compound & symmetry & case & method & remark & result \\
\hline
KIr2B2 & I4/mmm & - & r²SCAN+rVV10 & - & volume 18 Å³/atom \\
B2 O1 Pt2 & I4/mmm & - & GGA-PBE & - & formation energy -0.9 eV/atom \\
Ge1 Hf1 O4 & I4$_1$/amd & - & HSE & - & theoretical least direct gap 6.19 eV \\
Os/Re/Rh(111) at 80 °C and 10000 Pa & - & - & RPBE & - & lowest exchange energy with the second layer 0.22 eV; barrier of O + H 1.76 eV; barrier of OH + H 0.70 eV \\
diamond NV⁻ (side Si, strain ε = (+1, +1, +0.5)%) & - & - & r²SCAN energies of spin-polarised determinants & - & zero-spin state above the triplet 0.16 eV \\
zinc-doped GaAs containing 50 mol% GaSb, with a dopant concentration of 10^18.17 cm⁻³, after growth in 10^−1 bar of hydrogen at 430 °C and anion share 0.6 followed by annealing at 400 °C & - & - & HSE (33% exact exchange) defect energies in mass action & in holes, at the solubility limit & log10 of the doping limit per cm³ 19.84 \\
Ba1 Li2 O2 & C2/m & - & r²SCAN & - & volume 15 Å³/atom \\
Co1 La1 Si2 & Cmcm & (1 0 0) surface & r²SCAN & - & work function 3.9 eV \\